DFT results

[r2SCAN+rVV10] single Zr atom on free-standing ML 1T-PtSe2 with a top-bottom Se vacancy pair at the shortest possible separation, at its adsorption site: Bader charge of Zr = 1.72 e, local magnetic moment on the Zr atom from Hirshfeld partitioning = 0.00 Bohr magnetons, total spin moment of the cell = 0.0 Bohr magnetons, minimum Zr–Pt separation = 2.50 Å